Simulation summary

Compound & Space group & Method & Result \\
\hline
AgCuInGaTe4 & I-4 & r²SCAN+rVV10 & unsigned quadrupole coupling constant (QCC) of Ga 2.17 MHz; Ga NQR frequency ν_NQR (highest line) 1.08 MHz; zz component of the Te electric-field-gradient tensor in its principal axis system -26.3 ×10²¹ V/m²; EFG asymmetry parameter η at the Te site 0.71 \\
Au3InAl & P2_1/m, monoclinic & r2SCAN & unsigned quadrupole coupling constant (QCC) of Al 3.48 MHz; Al NQR frequency ν_NQR (highest line) 0.988 MHz \\
Sr2Eu(AsO4)2 & R-3m, rhombohedral & r2SCAN & unsigned quadrupole coupling constant (QCC) of Eu 547 MHz; Eu NQR frequency ν_NQR (highest line) 164 MHz; zz component of the As electric-field-gradient tensor in its principal axis system -1.73 ×10²¹ V/m²; EFG asymmetry parameter η at the As site 0.00; unsigned quadrupole coupling constant (QCC) of As 13.0 MHz; As NQR frequency ν_NQR (highest line) 6.50 MHz \\
RbNpSbO6 & Imma, orthorhombic & r²SCAN+U & unsigned quadrupole coupling constant (QCC) of Sb 75.6 MHz; Sb NQR frequency ν_NQR (highest line) 22.7 MHz \\